Simulation summary

r2SCAN+rVV10 run on OSG network (SiCOH) of composition Si32C16O48H32 whose bridging units are 25% CH2, one Ne atom, at rest in the lowest-energy site of one cell, centered 2.56 Å from the nearest atom of the pristine glass, shortest contact Ne–H 2.60 Å (remark: the glass is a bond-switching model) finished: highest harmonic frequency from the guest-only partial Hessian = 90 1/cm, 2nd highest guest harmonic frequency in the frozen-host approximation = 50 1/cm, harmonic wavenumber ν̃ of the 3rd highest guest mode in a rigid glass matrix = 40 1/cm
scalar-relativistic ωB97M-V run on isolated neutral Cl–Pt diatomic system, lowest-energy state found, with respect to the isolated atoms (remark: not checked against measurements; lacks spin-orbit coupling, which matters here) finished: interaction energy at a separation of 1 Å = 133.5 eV, interaction energy at a separation of 1.1 Å = 82.15 eV, interaction energy at a separation of 1.2 Å = 50.60 eV, interaction energy at a separation of 1.3 Å = 30.66 eV, interaction energy at a separation of 1.4 Å = 17.82 eV, interaction energy at a separation of 1.5 Å = 9.505 eV
transition-state theory on rev-vdW-DF2//r2SCAN+rVV10 run on clean W(110), bis(ethylcyclopentadienyl)ruthenium adsorbed on a full inhibitor layer of acetic acid (bound by AcOH → C2H3O2* + ½ H2; 7.4 per nm²), less one molecule per cell,, 1.48 nm² periodic slab, gas held at 10 Pa (remark: not checked against measurements; with estimated vibrations) finished: log10 of the equilibrium fractional coverage by the intact molecule at 250 °C, ignoring reactions = -11.7
r2SCAN+rVV10 run on wz-AlN:B,Gd with 12.5% B and 12.5% Gd as percentages of all cation sites, unstressed single-domain crystal, disorder represented by a single Al36B6Gd6N48 quasirandom cell (remark: not checked against measurements) finished: piezoelectric constant e33 = 1.56 C/m2, piezoelectric constant e31 = -0.58 C/m2, piezoelectric constant e15 = -0.46 C/m2, effective e31 of a clamped film = -1.24 C/m2
r2SCAN ΔSCF on r2SCAN+rVV10 geometries run on clean (10-10) surface of GaN, surface Ga atom (bonded to 3 N, and to S of the adsorbate; 0.1 Å above the adsorbate-free surface's top heavy atom) beside reacted H2S (split into SH (on Ga) and H (on N)), surface coverage 1.01 nm⁻² (remark: its lab check passed, but had no case like this; its calibration, in a metal, may not carry over; other products may be lower) finished: Ga 2p3/2 core-electron binding energy (CEBE) from the adsorbate-free substrate's vacuum level on a scale anchored to one measured line = 1121.97 eV
HSE run on periclase (MgO), oxygen-site nitrogen (NO), charge 0, spin 1/2, about D3d symmetry, nucleus: O with 6 Mg at 2.10 Å, 5.94 Å from the atom with the most spin, mean of 6 alike finished: smallest-magnitude principal value of the ¹⁷O hyperfine tensor = -0.01 MHz, ¹⁷O HFC principal value A_ii (second largest in magnitude) = 0.02 MHz, ¹⁷O principal hyperfine coupling constant (largest in magnitude) = -0.68 MHz, core-polarization contribution to the ¹⁷O isotropic hyperfine coupling constant = 0.15 MHz
r2SCAN molecular dynamics run on SiO2, Si primary knock-on atom (PKA), α-quartz type, PKA coordinated by 4 O, 180-atom supercell, 0 K, recoil direction [0.5 0.5 -1 -0.51], 36° from the direction to a bonded neighbor, impact parameter 0.7 Å with the O atom 3.4 Å ahead, PKA energy 39.1 eV, single trajectory finished: PKA kinetic energy at t = 3.43 fs = 30.26 eV, PKA kinetic energy at t = 4.85 fs = 23.94 eV, PKA kinetic energy at t = 7.2 fs = 18.63 eV, PKA kinetic energy at t = 10.96 fs = 14.77 eV, PKA kinetic energy at t = 16.38 fs = 10.50 eV, PKA kinetic energy at t = 24.28 fs = 4.76 eV
HSE run on Hf0.5Zr0.5O2:Si (6.25 cat%) in the monoclinic P21/c phase, zero pressure, one Hf15Zr15Si2O64 SQS (remark: not checked against measurements) finished: ε_∞ (mean) = 4.31